Relaxed structures from a DFT study of interstitial O near the interface of SiO2 on the polar faces of GaN

They can include metastable forms and reference structures, such as a clean host or a free molecule. Learned potentials proposed many of the starting structures, and made any amorphous part.

A periodic cell (Ga79H6N75O74Si33, charge +2), relaxed in r2SCAN:
267
Lattice="11.4786 0 0 -0.4415 11.4701 0 0.483 -0.349 25.1699" pbc="T T T"
N 2.313 8.846 0.43
N 8.469 7.199 0.507
N 4.608 11.113 0.595
N 9.395 4.178 0.694
N 6.263 4.883 0.739
N 3.239 5.731 0.706
N 0.131 6.475 0.706
N 5.421 8.014 0.673
N 1.026 3.463 0.844
N 10.72 9.556 0.825
N 7.733 10.355 0.843
N 1.898 0.455 0.852
N 10.331 1.183 0.898
N 7.211 1.923 0.887
N 4.121 2.718 0.956
Ga 1.892 7.06 1.248
Ga 10.266 7.728 1.24
Ga 4.084 9.347 1.203
Ga 3.73 0.877 1.336
Ga 11.138 4.734 1.346
Ga 8.032 5.43 1.258
Ga 7.211 8.548 1.311
Ga 1.039 10.083 1.312
Ga 6.771 0.11 1.375
Ga 8.994 2.425 1.423
Ga 2.776 3.995 1.426
Ga 5.012 6.208 1.357
Ga 0.576 1.7 1.494
Ga 5.894 3.182 1.507
Ga 9.468 10.886 1.482
N 1.92 7.04 3.239
N 10.271 7.767 3.24
N 4.111 9.311 3.213
N 6.771 0.113 3.341
N 3.698 0.881 3.324
N 11.169 4.714 3.311
N 8.08 5.484 3.253
N 5.006 6.252 3.301
N 7.21 8.529 3.273
N 1.042 10.061 3.279
N 0.602 1.67 3.42
N 8.972 2.423 3.381
N 5.889 3.179 3.424
N 2.787 3.972 3.364
N 9.438 10.838 3.41
Ga 9.4 4.223 3.945
Ga 3.238 5.766 3.934
Ga 0.144 6.513 3.883
Ga 8.528 7.25 3.922
Ga 5.435 8.043 3.908
Ga 2.372 8.807 3.921
Ga 10.763 9.534 3.933
Ga 1.933 0.368 3.955
Ga 10.31 1.157 4.019
Ga 7.213 1.889 3.999
Ga 4.105 2.668 3.985
Ga 1.021 3.465 3.989
Ga 6.331 4.986 3.959
Ga 7.659 10.308 3.959
Ga 4.566 11.07 3.95
N 1.921 0.37 5.917
N 7.203 1.898 5.942
N 4.103 2.679 5.939
N 1.024 3.452 5.929
N 9.404 4.215 5.9
N 6.319 4.984 5.909
N 3.258 5.758 5.888
N 0.16 6.509 5.863
N 8.531 7.258 5.899
N 5.453 8.04 5.89
N 2.381 8.817 5.892
N 10.774 9.552 5.893
N 7.666 10.313 5.924
N 4.576 11.075 5.921
N 10.315 1.142 5.974
Ga 3.681 0.879 6.539
Ga 8.968 2.426 6.535
Ga 5.882 3.197 6.539
Ga 2.785 3.987 6.534
Ga 11.172 4.725 6.515
Ga 8.075 5.467 6.544
Ga 1.934 7.029 6.497
Ga 10.309 7.783 6.499
Ga 7.213 8.541 6.546
Ga 6.784 0.113 6.568
Ga 0.62 1.66 6.559
Ga 5.015 6.264 6.559
Ga 4.143 9.3 6.57
Ga 1.043 10.069 6.563
Ga 9.44 10.803 6.554
N 1.959 7.035 8.434
N 6.803 0.111 8.533
N 3.681 0.883 8.495
N 0.64 1.659 8.532
N 8.96 2.408 8.474
N 5.873 3.198 8.491
N 2.764 4.009 8.479
N 11.167 4.714 8.469
N 8.058 5.434 8.505
N 5.033 6.269 8.536
N 10.315 7.789 8.459
N 7.24 8.546 8.531
N 1.05 10.075 8.549
N 9.464 10.783 8.522
N 4.175 9.296 8.557
Ga 10.308 1.139 9.036
Ga 4.079 2.708 9.049
Ga 0.188 6.514 9.002
Ga 8.56 7.224 9.023
Ga 7.193 1.923 9.131
Ga 1.022 3.471 9.14
Ga 9.41 4.175 9.111
Ga 2.378 8.786 9.134
Ga 4.582 11.12 9.128
Ga 1.954 0.378 9.197
Ga 6.287 4.952 9.212
Ga 3.258 5.767 9.162
Ga 5.514 8.014 9.22
Ga 10.787 9.521 9.217
Ga 7.705 10.323 9.207
N 10.31 1.132 10.936
N 3.99 2.744 10.931
N 0.26 6.52 10.874
N 8.465 6.837 10.913
N 7.151 1.96 11.085
N 9.423 4.097 11.067
N 3.28 5.78 11.091
N 2.415 8.807 11.09
N 4.561 11.157 11.113
N 0.95 3.477 11.162
N 6.185 4.895 11.241
N 10.876 9.495 11.249
N 7.748 10.406 11.17
N 1.975 0.419 11.286
N 5.544 8.058 11.272
Ga 4.156 9.351 11.488
Ga 0.531 1.642 11.559
Ga 11.123 4.846 11.598
Ga 8.968 2.323 11.693
Ga 5.709 3.081 11.732
Ga 6.802 0.205 11.754
Ga 3.778 1.048 11.765
Ga 2.762 4.015 11.779
Ga 7.989 5.184 11.778
Ga 1.978 7.007 11.778
Ga 9.57 10.862 11.768
Ga 10.666 7.676 11.923
O 8.722 7.783 11.88
Ga 1.154 10.071 11.923
Ga 4.961 6.261 11.993
Ga 7.099 8.862 12.133
O 10.654 6.054 13.072
O 4.869 2.042 13.207
O 10.776 0.08 13.326
H 2.75 3.986 13.301
H 1.647 6.978 13.273
O 8.89 1.924 13.445
O 8.181 5.33 13.538
O 6.12 11.271 13.473
O 1.406 9.716 13.664
O 4.797 6.376 13.8
O 7.288 8.982 13.905
Si 9.744 0.872 14.335
Si 9.589 5.6 14.257
Si 6.947 10.428 14.577
Si 4.916 2.469 14.815
O 6.041 3.656 14.851
O 10.106 4.252 14.941
O 3.192 8.128 14.87
Si 2.338 9.504 14.956
O 3.424 10.722 14.975
O 8.317 11.219 14.974
Si 3.924 6.705 15.132
O 3.461 2.982 15.279
O 2.779 5.544 15.321
O 9.599 6.862 15.261
O 10.588 1.692 15.444
O 0.946 3.559 15.684
O 5.341 1.252 15.771
O 5.935 10.294 15.83
Si 10.866 3.215 15.932
Si 2.457 4.075 15.935
O 7.366 5.843 16.003
Si 4.578 11.152 16.042
Si 6.758 4.324 16.157
O 1.485 9.523 16.308
Si 8.494 6.961 16.439
O 4.772 6.813 16.542
O 7.871 3.29 16.694
O 8.147 8.532 16.665
O 10.462 9.879 16.866
O 5.594 4.462 17.279
O 10.312 3.353 17.461
O 2.623 4.129 17.516
Si 0.452 9.595 17.526
Si 8.986 9.654 17.506
O 4.046 10.88 17.533
O 8.072 10.97 17.703
Si 5.253 5.95 17.858
O 9.105 6.473 17.854
Si 8.783 3.199 18.045
O 0.484 8.176 18.321
O 0.879 10.802 18.54
O 6.593 6.442 18.671
O 8.532 1.821 18.831
Si 2.728 4.883 18.927
O 4.05 5.829 18.923
Si 7.965 0.318 19.002
O 9.34 9.191 19.025
Si 4.816 -0.141 19.055
O 6.371 0.272 19.113
O 8.327 4.367 19.08
Si 8.125 5.977 19.055
O 1.438 5.818 19.194
O 3.969 1.209 19.344
Si 0.97 7.31 19.602
O 2.861 3.684 19.983
O 3.997 10.08 20.04
Si 1.149 -0.131 20.071
O 1.59 1.414 20.295
Si 3.06 2.127 20.322
O 2.249 8.056 20.254
Si 9.385 10.106 20.371
O 8.097 11.079 20.352
O 8.589 6.621 20.453
O 10.65 11.105 20.492
O 11.221 7.144 20.665
Si 2.835 9.392 20.948
O 1.641 10.478 21.072
Si 9.755 7.37 21.294
O 9.443 8.951 21.49
O 3.867 2.203 21.727
O 5.423 0.087 22.3
O 3.241 8.966 22.476
Si 4.804 1.483 22.796
O 9.669 6.749 22.82
O 5.725 8.956 23.388
O 4.946 4.474 23.482
O 11.083 4.564 23.529
O 1.139 7.622 23.495
O 9.779 2.207 23.622
O 6.011 2.264 23.569
O 8.389 4.411 23.621
O 2.341 5.012 23.558
O 6.98 6.543 23.649
O 1.143 1.189 23.733
O 7.796 -0.251 23.804
O 4.288 6.897 23.781
O 8.302 8.622 23.843
Si 2.285 8.693 23.774
O 9.924 10.635 23.824
Ga 5.61 10.695 23.764
Ga 0.775 5.878 23.904
Si 8.538 7.038 23.933
O 1.595 10.173 23.894
O 3.732 0.94 23.951
Si 9.811 3.75 24.034
Ga 6.634 4.042 23.955
Ga 10.873 0.878 24.084
Si 3.786 5.373 24.078
Si 5.746 7.554 24.068
Si 8.455 10.159 24.236
Si 2.309 0.249 24.259
H 7.68 1.536 25.031
H 1.517 3.057 24.989
H 11.152 9.33 24.978
H 4.69 2.397 25.112

A periodic cell (Ga79H6N75O74Si33, charge +2), relaxed in r2SCAN:
267
Lattice="11.4786 0 0 -0.4415 11.4701 0 0.483 -0.349 25.1699" pbc="T T T"
N 2.282 8.848 0.434
N 8.437 7.205 0.508
N 4.567 11.114 0.616
N 9.354 4.183 0.707
N 3.195 5.731 0.722
N 0.093 6.484 0.715
N 5.388 8.004 0.694
N 1.866 0.464 0.839
N 6.224 4.878 0.751
N 10.686 9.566 0.827
N 7.692 10.348 0.848
N 10.285 1.188 0.917
N 7.167 1.921 0.91
N 0.98 3.466 0.854
N 4.081 2.719 0.974
Ga 10.228 7.736 1.244
Ga 4.047 9.343 1.211
Ga 7.987 5.433 1.26
Ga 1.854 7.063 1.256
Ga 7.172 8.543 1.323
Ga 1.007 10.091 1.304
Ga 6.731 0.109 1.39
Ga 3.689 0.881 1.353
Ga 8.947 2.432 1.435
Ga 2.733 3.993 1.434
Ga 11.095 4.742 1.354
Ga 4.97 6.197 1.369
Ga 0.537 1.699 1.498
Ga 5.85 3.184 1.526
Ga 9.424 10.887 1.491
N 10.214 7.771 3.245
N 4.054 9.314 3.226
N 3.639 0.885 3.345
N 11.109 4.719 3.323
N 8.022 5.488 3.263
N 4.949 6.249 3.319
N 1.861 7.042 3.253
N 7.152 8.53 3.289
N 0.984 10.067 3.284
N 6.714 0.114 3.364
N 0.545 1.67 3.43
N 8.912 2.43 3.397
N 5.829 3.184 3.45
N 2.729 3.969 3.376
N 9.375 10.838 3.425
Ga 3.176 5.764 3.938
Ga 0.082 6.518 3.893
Ga 8.471 7.251 3.925
Ga 5.372 8.043 3.91
Ga 2.311 8.81 3.92
Ga 10.702 9.534 3.934
Ga 1.873 0.37 3.965
Ga 10.245 1.162 4.016
Ga 7.152 1.897 4.01
Ga 4.044 2.673 4.001
Ga 0.96 3.47 3.989
Ga 9.338 4.232 3.956
Ga 6.277 4.991 3.975
Ga 7.596 10.307 3.971
Ga 4.503 11.073 3.957
N 1.849 0.369 5.942
N 0.952 3.454 5.933
N 9.329 4.223 5.921
N 6.258 4.991 5.939
N 3.182 5.749 5.897
N 0.08 6.514 5.883
N 8.463 7.257 5.903
N 5.371 8.039 5.901
N 2.309 8.818 5.902
N 10.692 9.546 5.905
N 4.496 11.082 5.946
N 10.232 1.145 5.979
N 7.128 1.908 5.964
N 4.032 2.678 5.972
N 7.584 10.308 5.957
Ga 0.535 1.667 6.544
Ga 8.895 2.436 6.545
Ga 2.705 3.983 6.545
Ga 11.101 4.723 6.52
Ga 1.861 7.024 6.491
Ga 10.224 7.779 6.529
Ga 7.136 8.511 6.542
Ga 9.37 10.807 6.543
Ga 6.701 0.128 6.556
Ga 3.605 0.883 6.563
Ga 5.811 3.208 6.556
Ga 8.015 5.486 6.575
Ga 4.932 6.259 6.558
Ga 4.067 9.302 6.569
Ga 0.961 10.057 6.554
N 1.886 7.029 8.43
N 0.527 1.662 8.512
N 8.87 2.422 8.492
N 5.792 3.217 8.529
N 2.673 3.994 8.505
N 11.09 4.703 8.479
N 4.931 6.26 8.54
N 10.209 7.785 8.502
N 7.138 8.499 8.534
N 0.937 10.051 8.546
N 9.357 10.786 8.543
N 6.707 0.136 8.559
N 3.589 0.883 8.564
N 7.996 5.473 8.552
N 4.085 9.312 8.584
Ga 10.208 1.148 9.05
Ga 0.113 6.51 8.986
Ga 7.575 10.292 9.026
Ga 1.795 0.362 9.141
Ga 4 2.731 9.065
Ga 9.332 4.188 9.134
Ga 2.281 8.777 9.124
Ga 4.511 11.114 9.147
Ga 7.118 1.942 9.155
Ga 0.927 3.452 9.158
Ga 6.228 4.992 9.209
Ga 3.16 5.758 9.173
Ga 8.474 7.237 9.183
Ga 5.4 8.001 9.207
Ga 10.674 9.519 9.229
N 10.217 1.161 10.937
N 0.185 6.522 10.853
N 3.929 2.75 11.005
O 7.45 9.941 10.979
N 7.05 2.081 11.106
N 9.338 4.14 11.09
N 3.168 5.746 11.112
N 2.341 8.784 11.073
N 1.759 0.359 11.19
N 0.876 3.449 11.2
N 6.181 5.035 11.243
N 8.497 7.16 11.162
N 4.433 11.176 11.229
N 5.404 8.013 11.272
N 10.735 9.462 11.324
Ga 3.488 0.992 11.468
Ga 4.077 9.325 11.519
Ga 11.068 4.843 11.586
Ga 0.408 1.647 11.698
Ga 8.883 2.354 11.704
Ga 5.654 3.274 11.675
Ga 10.31 7.56 11.705
Ga 2.648 4.013 11.824
Ga 8.014 5.361 11.793
Ga 1.839 6.992 11.781
Ga 1.08 9.99 11.907
N 7.785 10.992 11.868
Ga 9.74 10.976 11.925
Ga 4.826 6.257 11.973
Ga 7.187 8.279 11.964
Ga 6.26 0.704 12.109
O 10.628 6.058 13.042
O 6.826 10.903 13.009
O 5.266 1.994 13.232
O 11.135 0.506 13.284
H 2.713 3.9 13.342
H 1.644 6.98 13.296
O 8.884 1.87 13.481
O 8.216 5.278 13.59
O 1.586 9.869 13.632
O 7.697 8.696 13.685
O 4.87 6.382 13.793
Si 9.912 0.969 14.332
Si 9.645 5.58 14.259
Si 7.435 10.093 14.44
O 8.736 11.012 14.748
Si 5.139 2.464 14.841
O 3.229 8.104 14.844
O 6.168 3.713 14.902
O 10.258 4.256 14.929
Si 2.465 9.53 14.929
O 3.651 10.669 14.958
Si 3.976 6.687 15.114
O 3.647 2.917 15.262
O 2.874 5.482 15.269
O 9.695 6.834 15.28
O 6.19 10.267 15.422
O 10.572 1.726 15.574
O 5.616 1.195 15.711
O 1.086 3.453 15.671
Si 2.595 4.012 15.897
Si 4.864 11.085 15.949
Si 10.986 3.256 15.972
O 7.408 5.957 16.023
Si 6.868 4.416 16.189
O 1.603 9.578 16.275
Si 8.579 7.036 16.421
O 4.81 6.822 16.53
O 8.272 8.652 16.534
O 8.022 3.413 16.694
O 10.58 9.947 16.868
O 5.707 4.508 17.315
O 10.452 3.47 17.497
O 2.747 4.133 17.473
Si 0.575 9.61 17.505
Si 9.094 9.735 17.483
O 4.479 10.768 17.468
O 8.15 11.045 17.654
Si 5.312 5.994 17.867
O 9.137 6.618 17.87
Si 8.912 3.302 18.059
O 0.558 8.176 18.273
O 1.043 10.798 18.511
O 6.637 6.521 18.679
O 8.654 1.899 18.8
Si 2.805 4.884 18.895
O 4.103 5.864 18.915
Si 4.983 -0.174 19.025
Si 8.091 0.396 18.998
O 9.385 9.233 18.991
O 8.425 4.468 19.076
Si 8.172 6.074 19.066
O 6.504 0.344 19.183
O 4.046 1.14 19.209
O 1.504 5.811 19.16
Si 1.033 7.309 19.573
O 2.983 3.662 19.91
Si 1.29 -0.121 20.035
O 4.107 10.041 19.978
O 1.711 1.427 20.23
Si 3.2 2.1 20.236
O 2.307 8.077 20.2
Si 9.502 10.138 20.35
O 8.25 11.153 20.326
O 10.787 11.105 20.423
O 8.626 6.705 20.464
O 11.272 7.144 20.629
Si 2.935 9.385 20.925
O 1.779 10.509 21.045
Si 9.824 7.4 21.309
O 9.561 8.994 21.472
O 4.031 2.183 21.611
O 5.328 0.014 22.343
O 3.264 8.911 22.45
Si 4.838 1.47 22.798
O 9.685 6.771 22.823
O 5.721 8.95 23.424
O 4.901 4.444 23.516
O 11.049 4.581 23.549
O 1.124 7.642 23.491
O 6.055 2.22 23.574
O 9.748 2.222 23.627
O 8.353 4.428 23.637
O 2.309 5.029 23.56
O 6.967 6.556 23.648
O 1.094 1.18 23.728
O 7.771 -0.251 23.811
O 4.266 6.893 23.801
O 8.313 8.63 23.814
Si 2.294 8.694 23.756
O 9.896 10.646 23.836
Ga 5.586 10.69 23.79
O 3.672 1.068 23.924
Ga 0.748 5.895 23.917
Si 8.524 7.043 23.927
O 1.66 10.199 23.854
Si 9.774 3.763 24.047
Ga 6.593 3.992 23.961
Ga 10.831 0.89 24.106
Si 3.759 5.366 24.089
Si 5.724 7.543 24.087
Si 2.301 0.282 24.24
Si 8.427 10.161 24.242
H 1.474 3.063 25
H 11.108 9.34 24.98
H 7.616 1.54 25.052
H 4.638 2.391 25.128

A periodic cell (Ga79H6N75O74Si33), relaxed in r2SCAN:
267
Lattice="11.4786 0 0 -0.4415 11.4701 0 0.483 -0.349 25.1699" pbc="T T T"
N 2.297 8.854 0.428
N 8.455 7.206 0.507
N 4.589 11.12 0.598
N 9.377 4.186 0.692
N 6.245 4.884 0.736
N 3.216 5.738 0.709
N 0.113 6.485 0.708
N 5.406 8.016 0.68
N 1.883 0.467 0.84
N 1.004 3.473 0.844
N 10.705 9.569 0.82
N 7.717 10.36 0.84
N 10.31 1.193 0.901
N 7.193 1.93 0.892
N 4.104 2.728 0.96
Ga 10.251 7.741 1.247
Ga 4.065 9.353 1.209
Ga 3.712 0.888 1.345
Ga 8.01 5.434 1.261
Ga 1.875 7.068 1.26
Ga 7.193 8.553 1.32
Ga 1.024 10.095 1.314
Ga 6.753 0.118 1.383
Ga 8.973 2.436 1.432
Ga 2.757 4.001 1.432
Ga 11.117 4.745 1.358
Ga 4.992 6.204 1.362
Ga 0.559 1.708 1.497
Ga 5.874 3.19 1.518
Ga 9.45 10.894 1.491
N 8.054 5.491 3.247
N 1.891 7.051 3.244
N 10.248 7.78 3.234
N 4.08 9.322 3.207
N 6.746 0.124 3.342
N 3.671 0.894 3.325
N 11.14 4.727 3.316
N 4.978 6.254 3.301
N 7.183 8.537 3.273
N 1.015 10.074 3.276
N 0.577 1.68 3.417
N 8.948 2.439 3.383
N 5.862 3.193 3.431
N 2.759 3.98 3.364
N 9.413 10.848 3.415
Ga 3.208 5.773 3.941
Ga 0.113 6.526 3.902
Ga 8.506 7.256 3.918
Ga 5.399 8.05 3.902
Ga 2.341 8.82 3.928
Ga 10.737 9.542 3.943
Ga 1.906 0.38 3.965
Ga 10.283 1.173 4.023
Ga 7.187 1.905 4.005
Ga 4.078 2.682 3.998
Ga 0.992 3.478 3.994
Ga 9.37 4.239 3.964
Ga 6.309 4.999 3.974
Ga 7.63 10.317 3.967
Ga 4.535 11.081 3.952
N 1.89 0.38 5.92
N 7.174 1.919 5.94
N 4.074 2.692 5.948
N 0.991 3.463 5.926
N 9.369 4.236 5.917
N 6.299 5.001 5.921
N 3.218 5.763 5.888
N 0.12 6.525 5.877
N 8.511 7.26 5.874
N 5.402 8.043 5.866
N 2.344 8.832 5.893
N 10.744 9.555 5.899
N 7.63 10.317 5.927
N 4.537 11.089 5.916
N 10.283 1.162 5.97
Ga 6.743 0.136 6.549
Ga 2.746 3.993 6.549
Ga 11.144 4.734 6.532
Ga 1.9 7.041 6.503
Ga 10.261 7.791 6.538
Ga 7.172 8.512 6.512
Ga 9.418 10.82 6.541
Ga 3.646 0.892 6.558
Ga 0.591 1.673 6.57
Ga 8.938 2.444 6.552
Ga 5.855 3.215 6.556
Ga 8.05 5.501 6.588
Ga 4.974 6.268 6.561
Ga 4.109 9.31 6.57
Ga 1.01 10.081 6.581
N 1.923 7.053 8.433
N 7.173 8.49 8.445
N 6.755 0.148 8.51
N 3.646 0.899 8.512
N 0.61 1.671 8.522
N 8.925 2.44 8.483
N 5.845 3.222 8.502
N 2.719 4.008 8.488
N 11.143 4.722 8.477
N 4.975 6.261 8.525
N 10.247 7.803 8.499
N 9.431 10.81 8.503
N 8.032 5.492 8.553
N 4.131 9.316 8.551
N 1.007 10.094 8.564
Ga 0.151 6.532 9.003
Ga 7.643 10.308 9.001
Ga 10.275 1.169 9.062
Ga 4.051 2.73 9.062
Ga 9.378 4.213 9.131
Ga 2.337 8.802 9.147
Ga 4.555 11.134 9.136
Ga 1.908 0.402 9.23
Ga 7.169 1.947 9.161
Ga 0.98 3.466 9.182
Ga 6.258 4.982 9.231
Ga 3.203 5.771 9.168
Ga 8.493 7.273 9.195
Ga 5.456 8.011 9.198
Ga 10.734 9.547 9.23
O 7.461 9.705 10.775
N 10.363 1.294 10.927
N 3.983 2.776 10.948
N 0.217 6.564 10.87
N 7.118 2.092 11.106
N 9.389 4.207 11.069
N 3.195 5.77 11.09
N 2.397 8.825 11.096
N 4.577 11.182 11.117
N 0.939 3.496 11.211
N 8.514 7.183 11.186
N 5.413 7.976 11.245
N 7.921 11.018 11.22
N 1.954 0.424 11.3
N 6.2 4.995 11.252
N 10.794 9.512 11.277
Ga 4.162 9.369 11.493
Ga 11.119 4.878 11.604
Ga 3.764 1.061 11.736
Ga 0.529 1.666 11.734
Ga 8.962 2.426 11.668
Ga 5.694 3.19 11.729
Ga 10.332 7.614 11.688
Ga 6.762 0.357 11.827
Ga 2.727 4.024 11.8
Ga 8.027 5.382 11.768
Ga 1.89 7.027 11.781
Ga 9.699 11.031 11.779
Ga 1.124 10.045 11.926
Ga 4.853 6.241 11.964
Ga 7.174 8.318 11.995
O 10.639 6.056 13.07
O 4.901 2.052 13.209
O 11.047 0.438 13.275
H 2.783 3.951 13.323
H 1.691 6.95 13.291
O 8.922 2.001 13.437
O 6.085 11.238 13.487
O 8.185 5.308 13.568
O 7.446 8.949 13.659
O 1.478 9.774 13.675
O 4.798 6.362 13.797
Si 9.822 0.968 14.283
Si 9.608 5.589 14.251
Si 7.071 10.356 14.397
O 8.49 11.138 14.715
Si 4.969 2.418 14.82
O 6.063 3.636 14.888
O 3.157 8.066 14.919
O 10.149 4.269 14.986
Si 2.394 9.492 14.956
O 3.565 10.627 14.974
Si 3.924 6.659 15.128
O 3.515 2.898 15.341
O 2.811 5.471 15.326
O 9.616 6.843 15.278
O 10.512 1.706 15.542
O 5.452 1.189 15.743
O 0.979 3.479 15.697
O 6.133 10.215 15.732
Si 2.492 4.006 15.939
Si 10.884 3.226 15.973
O 7.369 5.846 16.038
Si 4.765 11.065 15.98
Si 6.782 4.316 16.177
O 1.538 9.57 16.312
Si 8.52 6.948 16.449
O 4.782 6.776 16.54
O 7.915 3.304 16.719
O 8.187 8.526 16.668
O 10.498 9.878 16.857
O 5.629 4.441 17.315
O 10.356 3.4 17.512
O 2.629 4.102 17.523
Si 0.491 9.594 17.513
Si 9.021 9.657 17.497
O 4.257 10.798 17.492
O 8.113 10.984 17.687
Si 5.269 5.935 17.862
O 9.117 6.468 17.874
Si 8.822 3.22 18.071
O 0.515 8.165 18.3
O 0.909 10.793 18.539
O 6.598 6.443 18.689
O 8.586 1.828 18.839
Si 2.747 4.864 18.925
O 4.061 5.821 18.922
Si 4.885 -0.176 19.022
Si 8.015 0.326 19.001
O 9.378 9.202 19.018
O 8.339 4.372 19.114
Si 8.13 5.982 19.071
O 6.424 0.29 19.155
O 1.456 5.801 19.201
O 3.987 1.156 19.27
Si 0.99 7.301 19.592
O 2.907 3.659 19.968
O 4.033 10.048 20.004
Si 1.198 -0.136 20.067
O 2.268 8.052 20.234
O 1.645 1.405 20.283
Si 3.128 2.097 20.285
O 8.151 11.084 20.346
Si 9.435 10.11 20.369
O 8.595 6.64 20.462
O 10.698 11.107 20.493
O 11.233 7.136 20.649
Si 2.876 9.378 20.938
O 1.69 10.472 21.059
Si 9.774 7.37 21.301
O 9.488 8.957 21.485
O 3.967 2.185 21.661
O 5.351 0.028 22.326
O 3.249 8.928 22.462
Si 4.837 1.468 22.799
O 9.667 6.752 22.822
O 5.733 8.954 23.398
O 4.919 4.461 23.5
O 11.063 4.584 23.53
O 2.326 5.037 23.549
O 1.123 7.643 23.496
O 6.053 2.229 23.565
O 9.778 2.222 23.609
O 8.365 4.41 23.622
O 6.975 6.557 23.647
O 1.12 1.186 23.72
O 7.789 -0.251 23.795
O 4.278 6.903 23.791
O 8.32 8.632 23.828
Si 2.289 8.698 23.77
O 9.913 10.648 23.819
Ga 5.602 10.693 23.774
O 3.7 1.029 23.941
Ga 0.761 5.894 23.917
Si 8.53 7.046 23.937
O 1.64 10.196 23.865
Si 9.792 3.762 24.037
Ga 6.605 3.998 23.957
Ga 10.856 0.889 24.097
Si 3.776 5.376 24.081
Si 5.736 7.554 24.079
Si 2.311 0.276 24.249
Si 8.446 10.166 24.238
H 7.646 1.547 25.036
H 1.496 3.07 24.99
H 11.133 9.344 24.973
H 4.665 2.403 25.114
